Computed values

When Lu₃NiGa₂Al₃ in P6̄2m is calculated with HSE (remark: doubtful: it includes the strain energy of another functional's geometry), the enthalpy of formation is -0.74 eV per atom. We ran SCAN on PbTaNO₂ in P4mm (on the lattice of CaTaNO2) and found that its hole effective mass (harmonic mean over directions) is 0.352 m0. When Rb₂LiCrI₆ in P3̄m1 is calculated with HSE, the a-axis lattice constant is 8.113 Å, the unit cell dimension c is 7.083 Å, the D_calc is 4.077 g cm⁻³ and the average nearest-neighbor distance is 2.995 Å. When HfSiO4 in Cmmm is calculated with GGA-PBEsol, the K_0 is 259 GPa. We ran r²SCAN+D3(BJ) on 4Hc-TaSe₂ (+1% biaxial strain in the (0001) plane, other dimensions held) and found that its mean density of states in a window of roughly ±0.4 eV centred on E_F is 0.646 states/eV per atom, its E_strained − E_unstrained is 3.051 meV per atom and its average in-plane stress (tensile positive) is 2.188 GPa. We ran HSE on Nb₆MoPd in Cmmm and found that its mean density of states in a window of roughly ±0.2 eV centred on E_F is 0.544 states/eV per atom. In experiments on CdAs2 (I4122), the band gap is 1.0 eV (298 K). When CdAs₂ in I4₁22 is calculated with HSEsol, the theoretical electronic band gap is 0.88 eV. We ran r²SCAN on ZrVGe in I4/mmm and found that its enthalpy of formation is -0.75 eV per atom. We ran GGA-PBEsol on TaV₂Nb₂Si₁₀ in I4/mmm (at 2.5 GPa) and found that its mean density of states in a window of roughly ±0.4 eV centred on E_F is 0.370 states/eV per atom. When Mo₆Ni₇ in R3̄m (+1% uniaxial strain along [1-100]) is calculated with GGA-PBEsol, the mean density of states in a window of roughly ±0.4 eV centred on E_F is 1.189 states/eV per atom, the E_strained − E_unstrained is 0.975 meV per atom and the stress along the uniaxial loading direction (positive for tension) is 2.492 GPa. We ran r²SCAN+D3(BJ) on ZrSn4S4Se6 in P3m1 and found that its strong-absorption edge at α = 10 × 10⁴ cm⁻¹ is 2.028 eV, its R at 589 nm is 32.87 %, its n at 589 nm is 3.594, its Im(ñ) at 589 nm is 0.557, its n at 193 nm is 2.139 and its Im(ñ) at 193 nm is 2.586. We ran GGA-PBEsol on Ag₂HgGeSOTe₂ in P1 and found that its theoretical electronic band gap is 0.00 eV.